Simulation summary

| Compound | Symmetry | Case | Method | Remark | Calculated smallest direct gap [eV] |
|---|---|---|---|---|---|
| CaTlInN$_{2}$ | #8 | - | DFT (PBE) | - | 0.352 |
| Y$_{3}$Sc$_{4}$N$_{7}$ | #8 | -1% biaxial strain in the (001) plane | DFT (PBE) | doubtful: the gap is so narrow that the bands may be crossed or inverted | 0.679 |